First-principles data

We ran PBE0-D3(BJ) on gaseous TaF5(OH2) and found that its smallest Ta-F interatomic distance, central atom to ligand is 1.839 Å, its max. Ta-F bond length (central atom to ligand) is 1.877 Å, its interatomic distance between the central tantalum atom and the oxygen atom of the ligand is 2.267 Å, its q_IAO of the central Ta is 2.22 e and its QTAIM charge on the central Ta is 3.28 e.
When gaseous TaF5(thf)⁻ (doublet, anion of: pentafluoro(tetrahydrofuran)tantalum) is calculated with ωB97X-D3(BJ), the shortest Ta–F bond length (central atom to ligand) is 1.925 Å, the longest Ta–F distance from the central atom to a ligand is 2.019 Å, the Ta–O distance is 2.292 Å, the minimum F-Ta-F angle is 88 deg, the widest F–Ta–F angle is 174 deg and the smallest fluorine–tantalum–oxygen angle is 80 deg.
When gaseous TaF4(OH)⁻ (doublet, anion of: tetrafluoro(hydroxo)tantalum) is calculated with ωB97X-D3(BJ), the shortest Ta–F bond length (central atom to ligand) is 1.923 Å, the longest Ta–F distance from the central atom to a ligand is 2.006 Å, the Ta–O distance is 1.957 Å, the minimum F-Ta-F angle is 86 deg, the widest F–Ta–F angle is 163 deg and the smallest fluorine–tantalum–oxygen angle is 79 deg.
We ran PBE0-D3(BJ) on gaseous TaF5(PH3) and found that its smallest Ta-F interatomic distance, central atom to ligand is 1.845 Å, its max. Ta-F bond length (central atom to ligand) is 1.879 Å, its interatomic distance between the central tantalum atom and the phosphorus atom of the ligand is 2.791 Å, its q_IAO of the central Ta is 2.14 e and its QTAIM charge on the central Ta is 3.21 e.
When gaseous TaF4(NHMe) is calculated with PBE0-D3(BJ), the smallest Ta-F interatomic distance, central atom to ligand is 1.863 Å, the max. Ta-F bond length (central atom to ligand) is 1.879 Å, the interatomic distance between the central tantalum atom and the nitrogen atom of the ligand is 1.937 Å, the q_IAO of the central Ta is 2.11 e and the QTAIM charge on the central Ta is 3.12 e.